DFT results

Compound	Symmetry	Method	Volume [Å³/atom]
SbAl3As4	P3m1	DFT-r2SCAN	25.4